DFT results

HSE06//r²SCAN+rVV10 predicts that Ge(100)-(2×1), with one H on each dimer atom, after adsorbing 1.6 O per nm² (1.28 nm² cell) (remark: a rebuilt layer, which a real surface needn't reach; r2SCAN+rVV10 missed its lab check on level shifts) has a ΔV_vac relative to the unmodified surface, referenced to the bulk-like potential in the slab interior of 0.08 eV.
r²SCAN ΔSCF on r²SCAN+rVV10 geometries gives a surface Ga atom (bonded to 3 N, and to F of the adsorbate; 0.1 Å below the adsorbate-free surface's top heavy atom; Ga-N 1.83 to 1.93 Å, Ga-adsorbate F 1.98 Å) beside intact adsorbed WF6 on clean GaN(10-10) surface (coverage 1.01 per nm²) (remark: its lab check passed, but had no case like this; partly dissociated, with a bond stretched by over 18%; its calibration, in a metal, may not carry over) a Ga 2p3/2 BE (vs. E_vac of the adsorbate-free surface, one-point calibration to experiment) of 1122.08 eV.
PBEsol gives the band of the symmetric C-H stretch of CH3 bonded to Si (3 modes per cell) at the reacting site after the step N-H* + SiMe3(NMe2) → N-SiMe3* + HNMe2 on amorphous Si3N4 surface terminated with 4.3 NH2 and 4.3 NH groups per nm² (1.2 nm² cell) (remark: one small patch, and a learned potential made the glass; the product may have lower forms) an average length of the bonds undergoing the stretching vibration of 1.105 angstrom.
HSE06 on r²SCAN geometries predicts that an O atom (neighbours Zn at 1.88 Å (which has 4 O), Ga at 1.89 Å (5 O), Ga at 1.96 Å (5 O); 2.8 Å from the defect) at interstitial H (charge -1; as H on metal; nearest metals Zn at 1.6 Å, In at 1.9 Å, Zn at 2.5 Å, Ga at 3.5 Å and Ga at 3.5 Å) in InGaZnO4 (amorphous) (remark: such values missed their lab check; a learned potential made the glass; usually not the lowest form at this charge) has a C_Q (e²qQ/h) of ¹⁷O of 4.86 MHz and a quadrupolar asymmetry parameter η_Q of 0.25.